Simulation summary

an O vacancy near the interface of SiO2 on the polar faces of GaN, 1.4 Å into the amorphous SiO2 from interface 2, the N face, (000-1), of GaN against SiO2 by r2SCAN (remark: one site in one model; shallow levels aren't counted; includes a wider rearrangement of the stack) -> equilibrium charge state with E$_F$ = E$_{VBM}$ of GaN 2 e, stable defect charge state at E$_F$ = E$_C$ of GaN 0.00 e
N vacancy with added H and F near the interface of Si3N4 on the polar faces of GaN, 1.4 Å inside GaN from interface 1, Si$_3$N$_4$/GaN on the (0001) Ga face by TASK (remark: one site in one model; shallow levels aren't counted) -> equilibrium charge state with E$_F$ = E$_{VBM}$ of GaN 3 e, stable defect charge state at E$_F$ = E$_C$ of GaN 1 e
oxygen vacancy with an added hydrogen atom near the interface of Al$_2$O$_3$ deposited on GaN(0001), 2.7 Å deep in a-Al$_2$O$_3$ on Ga-face GaN (0001), interface 1 by r2SCAN (remark: one site in one model; shallow levels aren't counted; the passivant doesn't stay bonded at the defect; includes a wider rearrangement of the stack; its depth differs with its charge) -> equilibrium charge state with E$_F$ = E$_{VBM}$ of GaN 3 e, stable defect charge state at E$_F$ = E$_C$ of GaN 1 e
near-interface V_N in a pseudomorphic Al$_{0.5}$Ga$_{0.5}$N/GaN(0001) heterostructure, 6.0 Å into the Al$_{0.5}$Ga$_{0.5}$N from interface 1, the Ga-face (0001) of GaN against Al$_{0.5}$Ga$_{0.5}$N, site bonded to 2 Al + 2 Ga by HISS (remark: one site in one model; shallow levels aren't counted) -> equilibrium charge state with E$_F$ = E$_{VBM}$ of GaN 3 e, stable defect charge state at E$_F$ = E$_C$ of GaN 0.00 e